r2SCAN0 run on LaAgSeTe [R-3m] finished: calculated minimum direct band gap = 3.122 eV
HSE06@PBE run on Cd5ZnS5Se [Cm] finished: calculated minimum direct band gap = 1.928 eV
DD-RSH-CAM run on C11H24Cl6In2Te2 [P-1] finished: calculated minimum direct band gap = 6.247 eV
B1WC run on CO2 [Pbcn], at 2 GPa finished: calculated minimum direct band gap = 8.331 eV
r2SCAN+rVV10 run on C8H12N4 [P-1], under 0.5 GPa pressure finished: calculated minimum direct band gap = 3.427 eV
PBE0 run on AlB2P2Sb [P3m1] finished: calculated minimum direct band gap = 1.968 eV
hybrid DFT (HSE06) run on Ba3SrZr2S4Te4 [Amm2] finished: calculated minimum direct band gap = 0.458 eV
DFT (r2SCAN) run on CsInZnF6 [P312] finished: calculated minimum direct band gap = 5.094 eV
GLLB-SC run on KMg4PAs2 [P4/mmm], at 2 GPa finished: calculated minimum direct band gap = 2.400 eV
hybrid DFT (HSE06) run on Sr6SbP5 [P31m] finished: calculated minimum direct band gap = 1.716 eV
hybrid DFT (HSE06) run on Cd4HgTe2Se3 [Cm], (100)-plane biaxial strain: +1.5% finished: calculated minimum direct band gap = 0.475 eV
B3PW91 run on MgHg4STe4 [I-4m2] finished: calculated minimum direct band gap = 0.742 eV
hybrid DFT (HSE06) run on NaCaScF6 [P3] finished: calculated minimum direct band gap = 8.836 eV
MS2 run on CaZrWO6 [P312] finished: calculated minimum direct band gap = 3.812 eV
DD-RSH-CAM run on BaO [P63mc] finished: calculated minimum direct band gap = 4.953 eV [experimental value: BaO (NaCl type, Fm-3m): smallest direct gap = 3.98 eV (single crystal, 2 K, direct gap at X point)]
hybrid DFT (HSE06) run on Cs2KRbS6 [Cm] finished: calculated minimum direct band gap = 2.659 eV